Calculated properties

| Formula | Symmetry | Case | Functional | Result |
|---|---|---|---|---|
| PbSc3C | Pm-3m, #221 | (310) face | r²SCAN | specific surface energy 1.59 J/m² |
| ordered Mg0.25Cd0.75Cl2 | P-3m1, #164 | - | r²SCAN+rVV10 | mean atomic volume 24.1 Å³/atom |